Within hybrid DFT (HSE06), adjacent S vacancies on opposite sides of the layer in free-standing monolayer 1T-SnS2 (remark: such sites, shapes and spins missed their lab check) is found to have a total spin moment, charge state +2 of 0.0 μB, a total spin moment, charge state +1 of 1 μB, a total spin moment, charge state 0 of 0.0 μB, a total spin moment, charge state -1 of 1 μB and a total spin moment, charge state -2 of 0.0 μB. the reaction Ru(CO)* → Ru* + CO* on Ru(0001) precovered with 9.8 CO per nm² (1.02 nm² cell) was studied in r2SCAN+rVV10//rev-vdW-DF2 (remark: the same calculation in rev-vdW-DF2 missed its lab check on clean surfaces' barriers; an adsorbed state may be short-lived; only an estimate, as no saddle converged), where its E_a from the adsorbed reactant equals 0.20 eV. An O atom (bonded to 1 In, 1 Ga and 2 Zn; 3.10 Å from the defect) at an O vacancy holding two H (charge 0; as two H on metals; the missing O was bonded to 1 In, 1 Ga and 2 Zn; nearest metals Ga at 1.9 Å, Zn at 2.1 Å, Zn at 3.1 Å, In at 3.3 Å and In at 3.4 Å) in InGaZnO4 (amorphous, quench rate = 270 K/ps) was studied in DFT (r2SCAN) (remark: such values missed their lab check; a learned potential made the glass; includes a lasting rearrangement of the glass), where its ¹⁷O NMR quadrupolar coupling parameter C_Q equals 2.49 MHz and its electric field gradient asymmetry parameter equals 0.65. the reaction N2* → 2 N* on Ni/Si-terminated NiSi(010) (axes b < a < c) was studied in r2SCAN+rVV10//rev-vdW-DF2 (remark: not checked against measurements), where its ΔE of reaction with adsorbates at infinite separation equals -2.00 eV. Within LAK on r2SCAN geometries, InP (F-43m) with O on 3.12% of the P sites (6.1×10²⁰ cm⁻³) (periodic array of neutral dopants, at the undoped r2SCAN+rVV10 lattice, no spin-orbit coupling) (remark: not checked against measurements) is found to have a theoretical band gap of the pristine host of 1.605 eV. An ordered monolayer of the phosphonic acid C4H11O3P (R-PO(OH)2 → RPO3* + H2, R = butyl) on bare Co(0001) (3.81 molecules per nm², 1 per cell) was studied in rev-vdW-DF2 (remark: not checked against measurements; uncertain by about 0.2 μB), where its FM slab spin moment difference, coated minus uncoated equals 0.2 μB per molecule. Within RPBE ΔSCF on r2SCAN+rVV10 geometries, a Si atom (bonded to 4 C) of intact adsorbed SiMe4 on pristine RuAl(110) (coverage 1.00 per nm²) (remark: not checked against measurements; the hole is probably overscreened in this small cell) is found to have a core-level Si 2p3/2 binding-energy shift (relative to Si bonded to 4 C in gaseous SiMe4, after adding the adsorbate-free surface's work function) of -0.73 eV. Within DLPNO-CCSD(T)/CBS//B3LYP-D4 plus ωB97M-V/SMD solvation, H2O2 + InCl2(PH2)(H2O) → H2O + InCl2(OPH2)(H2O) (in water) (undissociated molecules at 1 mol/L in pure water, no explicit solvent) (remark: checked against only a few measurements) is found to have a Δ_rG(25 °C) of -294.8 kJ mol⁻¹. The point defect W(i) in CoSi2 in Fm-3m, #225 was studied in DFT (PBEsol) (remark: not checked against measurements), where its formation energy relative to the most stable W site in the extreme Co-rich limit, where a native defect has zero formation energy equals 0.00 eV, its formation energy relative to the most stable W site in the extreme Si-rich limit, where a native defect has zero formation energy equals 0.00 eV and its formation energy relative to the most stable W site, at the midpoint of the chemical potential range equals 0.00 eV. a peroxide defect formed by hole self-trapping (charge state +2) in amorphous In-Ga-Zn-O (In:Ga:Zn = 1:3:6) (on atoms within a few Å of an O site at the top of the valence band, originally bonded to Zn at 1.93 Å, Zn at 2.02 Å, Zn at 2.03 Å, Zn at 2.13 Å) was studied in DFT (r2SCAN) (remark: a learned potential made the glass; not checked against measurements, and a related check on crystals missed; one site in one model; the holes would rather be in the valence band), where its (0/+2) charge transition level below the CBM equals 1.48 eV and its (0/+2) charge transition level above the VBM equals -0.03 eV. A freestanding 1.77 nm thick membrane with (001) surface orientation, made of NbAs in I4_1md, #109 (12 atomic layers, unlike faces with the top one Nb-terminated, with 8.3 F atoms/nm² adsorbed in an ordered layer on the top face, 300 K, current along the less conductive in-plane <100> axis, by projection on atomic spheres) was studied in DFT (r2SCAN), where its fraction of the ballistic conductance carried by the adsorbed F atoms equals 1.2 %, its fraction of the ballistic conductance carried by layer 1 from the top (Nb) equals 18.2 %, its fraction of the ballistic conductance carried by layer 2 from the top (As) equals 1.4 %, its fraction of the ballistic conductance carried by layer 3 from the top (Nb) equals 13.3 %, its fraction of the ballistic conductance carried by layer 4 from the top (As) equals 1.3 % and its fraction of the ballistic conductance carried by layer 5 from the top (Nb) equals 8.3 %. The etch step (*O)3SiH + H2O(g) → (*O)3Si(OH) + H2(g) (H2O replacing H) on hydroxylated α-cristobalite SiO2(101) (4.9 OH/nm², single silanols) (1.63 nm² cell) was studied in HSE06-D3(BJ)//r2SCAN+rVV10, where its E_LUMO − E_vac of the slab (after the step, any gaseous product desorbed) equals -1.44 eV.